DFT results

Within RPBE, Zr-site Ru (Ru_Zr) in ZrAl3 (space group I4/mmm) (Strukturbericht D0_23) (remark: not checked against measurements) is found to have an E_f − E_f,min for Ru sites, Al-rich limit bounded by zero native defect formation energy of 0.00 eV, an E_f − E_f,min for Ru sites, Zr-rich limit bounded by zero native defect formation energy of 1.84 eV and a ΔE_f relative to the most stable Ru site (midpoint chemical potentials) of 0.21 eV.
A Ga atom (bonded to 4 O; 3.26 Å from the defect) at interstitial H (charge -1; as H on metal; nearest metals Zn at 1.7 Å, In at 1.9 Å, Zn at 3.2 Å, Ga at 3.3 Å and Ga at 3.3 Å) in amorphous mixed oxide of indium, gallium and zinc in the atomic proportions 1:1:2 was studied in r²SCAN (remark: such values missed their lab check; a learned potential made the glass; usually not the lowest form at this charge; the sign means little, as η is near 1), where its gallium-71 quadrupolar coupling C_Q equals 14.0 MHz and its EFG tensor asymmetry equals 0.96.
AlTa3C2 MAX phase (geometry optimized at the r²SCAN level) was studied in r²SCAN with spin–orbit coupling, where its Fermi velocity averaged over the Fermi surface equals 3.94 ×10⁵ m/s.
Within scalar-relativistic r²SCAN, an isolated pair of neutral Co and Cs atoms (lowest electronic state found, head-on collision, by centre-of-mass energy) (remark: not checked against measurements; r2SCAN's free Co atom has a configuration that isn't the lowest in CCSD(T)) is found to have an internuclear separation at closest approach for E = 1 eV of 1.949 angstrom, an internuclear separation at closest approach for E = 3 eV of 1.804 angstrom, an internuclear separation at closest approach for E = 10 eV of 1.573 angstrom, an internuclear separation at closest approach for E = 30 eV of 1.344 angstrom and an internuclear separation at closest approach for E = 100 eV of 1.085 angstrom.
an isolated Al adatom at the B-type step (triangular microfacet) on Co(0001) was studied in RPBE, where its ΔE(terrace → step foot) equals -0.572 eV.
Within LAK, Sn2AgLi2 (space group I41/amd) (geometry optimized at the r²SCAN level) is found to have a Fermi velocity averaged over the Fermi surface of 9.19 ×10⁵ m/s.
gaseous Ti(SiH3)4 (name: tetrakis(silyl)titanium) was studied in ωB97X-D3(BJ), where its vibrational zero-point energy equals 2.568 eV.
Rh(111) with adsorbed H2 and no other surface species or termination layer (non-dissociative adsorption, θ = 1.01 nm⁻²) was studied in vdW-DF2 (remark: partly dissociated, with a bond stretched by over 18%; at best metastable, as a reacted form is lower in r2SCAN+rVV10), where its shortest H(adsorbate)-Rh(surface) bond length equals 1.80 angstrom.
Within harmonic transition-state theory on optB88-vdW//rev-vdW-DF2, the reaction Al(C2H5)* + H* → Al* + C2H6* on Al-terminated γ-TiAl(110) (remark: the same calculation in rev-vdW-DF2 missed its lab check on barriers) is found to have a log10 of the forward rate coefficient in s⁻¹ per surface site at 200 °C, for unit coverages of the reactants of -9.8, a log10 of the forward rate coefficient in s⁻¹ per surface site at 300 °C, for unit coverages of the reactants of -5.8, a log10 of the forward rate coefficient in s⁻¹ per surface site at 400 °C, for unit coverages of the reactants of -2.9 and a lg(k_rev/s⁻¹) at 300 °C, site-normalised, unit coverages of 1.0.
Within r²SCAN, As substituting for Si at the (112)[1-10] symmetric tilt grain boundary in C11b WSi2 (one solute atom per 0.82 nm²) (remark: not checked against measurements; the solute relaxes over 1 Å off that site) is found to have a minimum segregation energy over all sites, relative to a substitutional site in bulk WSi2 (negative if bound) of -0.80 eV.
Within ωB97M-V//ωB97X-D3(BJ), H⁺ elimination from IrH(CO)3⁺ in vacuum to yield Ir(CO)3 (remark: not checked against measurements) is found to have a 0 K dissociation energy of 8.52 eV.
Within ωB97X-D3(BJ), the formation of Ru(SiH2Cl)Cl(CO)3 from RuCl2(CO)3 and SiH2 via gas-phase insertion is found to have a Hirshfeld charge on Ru in the product of 0.23 e and a Hirshfeld charge on Si in the product of 0.19 e.
the aqueous equilibrium [Co(H2O)6]²⁺ + C5H10NO2S⁻ ⇌ [Co(C5H10NO2S)(H2O)3]⁺ + 3 H2O (ligand, in any protonation state: L-methioninate) was studied in r²SCAN-D4/SMD//B3LYP-D4 with no outer waters (remark: the same calculation in ωB97M-V/SMD missed its lab check; the method's mean absolute error on like measurements is 8.8 log units), where its common logarithm of the equilibrium binding constant at 25 °C equals 17.1.
Within r²SCAN on r²SCAN+rVV10 geometries, the reaction Si-H + H2O → Si-OH + H2 of one molecule with one Si-H bond in amorphous Si36N22C28H54 (SiCN:H, [H] = 39 at.%) (one typical bond, r(Si–H) = 1.49 Å, CN(attacked Si) = 1 H + 1 N + 2 C, CN(leaving H) = 1 Si) (remark: barely checked against measurements; the glass is a bond-switching model; probably about 0.2 eV too low, to judge by coupled cluster on molecules) is found to have a ΔE‡ (relative to the separated gas molecule and glass) of 1.67 eV and an activation energy relative to the molecule's lowest-energy state next to the bond of 2.15 eV.
Within r²SCAN on r²SCAN+rVV10 geometries, a C atom (bonded to 3 H and C; one of 2 alike) of gaseous 1-methoxy-2-methyl-2-propanol (Hmmp) (one molecule in free space) is found to have a net Bader charge of the carbon atom in the ground state of 0.01 e, a C Bader charge (core-hole state, incl. hole charge) of -1.12 e and a spread of the C 1s initial-state shifts across like atoms (highest minus lowest) of 0.12 eV.
Within transition-state theory on r²SCAN+rVV10, the reaction H* + H* → H2(g) (recombinative desorption) at two neighbouring top atoms (Si-H and Ge-H) on H-terminated Si(111) (surface supercell of 1.15 nm²) (remark: this method missed its lab check on barriers) is found to have a log10 of the rate constant in s⁻¹ at 400 °C of -1.7, a log10 of the rate constant in s⁻¹ at 600 °C of 1.9, a log10 of the rate constant in s⁻¹ at 800 °C of 4.2 and a log10 of the rate constant in s⁻¹ at 1000 °C of 5.7.